First-principles data

| Crystal | Symmetry | System | Functional | Remark | Surface energy [J/m²] |
|---|---|---|---|---|---|
| LaSc5Al4 | #123 | (101) facet, 13.2 Å thick | GGA-PBEsol | - | 1.50 |
| ZnVO3 | Cmcm | (010) surface, 5.1 Å film | r2SCAN+rVV10 | doubtful: it includes the strain energy of another functional's geometry | 0.89 |
| Ag2Sn | #139 | (100) facet, 7.3 Å thick | HSE06 | doubtful: it includes the strain energy of another functional's geometry | 0.67 |
| BaSn2Ge2 | #139 | (100) facet, 7.4 Å thick | PET-OMat-S (machine-learned potential) | - | 0.31 |
| AgCu6 | #71 | (100) facet, 6.6 Å thick | r²SCAN | - | 1.61 |
| RbKMgH4 | I4mm | (100) surface, 8.1 Å film | GGA-PBEsol | - | 0.36 |
| ScInSe2 | #160 | (11-20) facet, 3.8 Å thick | HISS+SOC | doubtful: it includes the strain energy of another functional's geometry | 0.37 |
| V3Cr5 | #123 | (110) facet, 4.0 Å thick | r²SCAN | - | 3.34 |
| La3Ru2Cu4 | C2/m | (110) surface, 7.8 Å film | optB88-vdW | - | 1.32 |
| RaN2 | #15 | (010) facet, 8.9 Å thick | rMS-RPBEl | doubtful: it includes the strain energy of another functional's geometry | 0.41 |
| Pd2ZnIn2 | P4/mbm | (100) surface, 3.4 Å film | r²SCAN | - | 1.22 |
| Ag3Al | C2/c | (001) surface, 4.7 Å film | mBEEF | doubtful: it includes the strain energy of another functional's geometry | 0.77 |
| HfSeTe | #216 | (110) facet, 11.0 Å thick | MS2 | doubtful: it includes the strain energy of another functional's geometry | 0.41 |
| TiTaMo2 | #63 | (001) facet, 9.0 Å thick | WC | doubtful: it includes the strain energy of another functional's geometry | 2.68 |
| RuIrCuAl | #99 | (110) facet, 6.1 Å thick | HISS+SOC | doubtful: it includes the strain energy of another functional's geometry | 2.38 |
| CrB-type NbB | #63 | (100) facet, 6.6 Å thick | r²SCAN | - | 4.00 |
| BaPt4Si4 | #87 | (001) facet, 4.6 Å thick | optB88-vdW | doubtful: it includes the strain energy of another functional's geometry | 1.07 |
| Fe3Al | #194 | (0001) facet, 10.3 Å thick | BLYP | doubtful: it includes the strain energy of another functional's geometry | 1.39 |
| TaRu3 | #194 | (0001) facet, 4.3 Å thick | r²SCAN | - | 2.40 |
| Li2CdGe | #225 | (110) facet, 4.5 Å thick | r2SCAN+rVV10 | doubtful: it includes the strain energy of another functional's geometry | 0.60 |
| RuAsSe | #14 | (110) facet, 8.2 Å thick | revTPSS | doubtful: it includes the strain energy of another functional's geometry | 1.35 |
| TaMoN | #129 | (110) facet, 4.3 Å thick | GGA-PBEsol | - | 2.49 |
| IrGa2 | #189 | (10-10) facet, 12.3 Å thick | r²SCAN | - | 1.40 |
| MgGa2SiAs4 | #121 | (100) facet, 5.8 Å thick | SCAN | doubtful: it includes the strain energy of another functional's geometry | 1.01 |
| AgZnPO4 | #82 | (100) facet, 7.7 Å thick | HSEsol | doubtful: it includes the strain energy of another functional's geometry | 0.59 |
| V2GaC | R3m | (11-20) surface, 8.7 Å film | r²SCAN | doubtful: it includes the strain energy of another functional's geometry | 2.79 |
| Nb2Co3Sn | #194 | (10-10) facet, 4.3 Å thick | r2SCAN+rVV10 | - | 2.74 |
| Ca3Pt4Si2 | C2/m | (010) surface, 8.5 Å film | vdW-DF-cx | doubtful: it includes the strain energy of another functional's geometry | 1.32 |
| TaNbVW | #216 | (110) facet, 11.2 Å thick | HISS+SOC | doubtful: it includes the strain energy of another functional's geometry | 2.83 |
| TaAs2 | #12 | (010) facet, 6.7 Å thick | GGA-PBEsol | - | 1.86 |
| AgNi2GaF8 | #65 | (100) facet, 10.0 Å thick | HSE06 | - | 0.48 |
| WMoGe4 | #123 | (110) facet, 9.3 Å thick | PET-OMAD-S (machine-learned potential) | - | 1.66 |